Computed values

1. bare Mo(110) surface, surface Mo atom (bonded to 10 Mo, and to Cl of the adsorbate; level with the adsorbate-free surface's top heavy atom; one of 2 alike) beside intact adsorbed AlMeCl2, 0.89 nm⁻² coverage: r2SCAN+rVV10 (remark: at best metastable, as a reacted form is lower) shortest bond length Mo-Mo 2.67 Å, longest bond length Mo-Mo 3.21 Å, bond length Mo-Cl (to the adsorbate) 2.57 Å